Calculated properties

Within r2SCAN meta-GGA, Fe migration by the vacancy mechanism in Ni2Al3 (P-3m1) (on Al's site, paired with a vacancy of Al, rich limits set by the pure elements or spontaneous vacancies, ignoring other compounds) (remark: this method missed its lab check; diffusion in real samples may be far faster) is found to have a diffusion activation energy at the equilibrium vacancy concentration under Ni-rich conditions of 3.13 eV and a diffusion activation energy at the equilibrium vacancy concentration under Al-rich conditions of 4.20 eV. SiMe3(NMe2) adsorbed on bare amorphous Al2O3 (coverage 0.90 per nm², reacted: split into SiC4H12N (on Al and O) and CH3 (on Al), 1 Si-C bond opened) was studied in r2SCAN+rVV10 (remark: not checked against measurements; one small patch, and a learned potential made the glass; other products may be lower), where its ΔE_ads, reactive, from the gas phase (exothermic < 0) equals -2.56 eV. the reaction Ru(tmm)(CO)3* → Ru(CO)3* + tmm* on Ru(10-15) precovered with 2.4 tmm per nm² (1.69 nm² cell, tmm: trimethylenemethane) was studied in optB88-vdW//rev-vdW-DF2 (remark: the same calculation in rev-vdW-DF2 missed its lab check on clean surfaces' barriers; a ligand is bound by another atom than usual; the barrier may be far too high, as the path may not begin at the reactant's lowest pose), where its activation barrier relative to the adsorbed reactant equals 0.78 eV. single Sc atom on Se-deficient freestanding monolayer 1T-HfSe2, with a closest pair of Se atoms removed from the top and bottom surfaces was studied in RPBE on r2SCAN+rVV10 geometries (remark: the same calculation in r2SCAN+rVV10 missed its lab check; the empty opening is metastable), where its E_ads at the most favorable site, referenced to the isolated atom, positive for binding equals 3.59 eV and its energy at the most stable site relative to an adatom on the pristine sheet equals 0.00 eV. Within binary-encounter-Bethe (BEB) theory on G0W0 levels//ωB97X-D3(BJ), gaseous MgS (name: magnesium monosulfide) (remark: not checked against measurements) is found to have a rate coefficient for ionization by electron impact (Maxwell–Boltzmann distribution, k_BT_e = 2 eV) of 1.8e-15 m³/s, a rate coefficient for ionization by electron impact (Maxwell–Boltzmann distribution, k_BT_e = 3 eV) of 8.9e-15 m³/s, a rate coefficient for ionization by electron impact (Maxwell–Boltzmann distribution, k_BT_e = 5 eV) of 3.6e-14 m³/s and a rate coefficient for ionization by electron impact (Maxwell–Boltzmann distribution, k_BT_e = 10 eV) of 1.2e-13 m³/s. Within CCSD(T)//ωB97X-D3(BJ), ReF6 + CH3 → ReF5 + CH3F (abstraction, gas phase) (remark: the same calculation in ωB97M-V missed its lab check on activation energies; a large T1 diagnostic; strong spin-orbit coupling is left out; its basis overbinds saddles with such heavy atoms, so the barrier is probably too low) is found to have a H(TS) − H(separated reactants) at 298 K on the triplet (S = 1) surface of 32.8 kJ/mol. Within r2SCAN+rVV10, a polar Pca2_1 HfO2(111) slab between the (0001) faces of two ruthenium electrodes shorted together (6 cation planes thick, hcp Ru strained to fit the film, abrupt single-domain model, polarization counted from cubic fluorite, with 1/2 O added and 1/2 H added for each outermost cation at its top interface, polarized away from the top interface, planes counted from the interface that the polarization points away from) (remark: not checked against measurements) is found to have an out-of-plane polar cation–anion displacement in cation layer 1 of 0.16 Å, an out-of-plane polar cation–anion displacement in cation layer 2 of 0.15 Å, an out-of-plane polar cation–anion displacement in cation layer 3 of 0.16 Å, an out-of-plane polar cation–anion displacement in cation layer 4 of 0.16 Å, an out-of-plane polar cation–anion displacement in cation layer 5 of 0.16 Å and an out-of-plane polar cation–anion displacement in cation layer 6 of 0.21 Å. Within r2SCAN with semicore states, an O atom (bonded to 4 In at 2.11 to 2.25 Å) in non-crystalline In–Ga–Zn oxide with [In]:[Ga]:[Zn] = 10:1:1 (defect-free, melt-quenched sample 7) (remark: such values missed their lab check; a learned potential made the glass) is found to have a C_Q(¹⁷O) of 2.73 MHz.